When orthorhombic GeSiO₄ in C222₁ is calculated with LDA, the ΔHf is -2.5 eV per atom.
We ran PBEsol on the (100) surface of monoclinic Fe₂GaN in P2₁ (4.1 Å film) and found that its mean nearest-neighbor separation is 1.896 Å, its separation of the film's two opposite outermost atomic planes is 2.680 Å and its separation of the closest pair of atoms is 1.845 Å.
When a film, in (101̄0) orientation, of ZnO (about 14 Å thick) is calculated with PBE, the lattice parameter a is 3.280 Å, the lattice parameter b is 5.294 Å, the mean nearest-neighbor separation is 1.952 Å and the distance between the outermost atomic planes is 12.28 Å.
When a hafnium-for-scandium substitution in trigonal Sc₂Ge₂Te₅ in P3̄m1 (1 in 8) is calculated with rev-vdW-DF2, the substitution energy E_sub is 1.5 eV.
We ran PBE on YSc2In2N5 in Imm2 and found that its cell volume per atom is 13 Å³ per atom.
We ran LDA on the (111) surface of Ge (16.3 Å film, hydrogen-capped) and found that its electron affinity (EA) is 4.2 eV.
We ran r2SCAN on a film, in (010) orientation, of MgZn₂O₃ (about 15 Å thick ({110} on the underlying cubic axes), with Co for the outermost Zn) and found that its ionisation energy is 5.3 eV.
We ran PBE on Be2SeS in P-4m2 and found that its cell volume per atom is 16 Å³ per atom.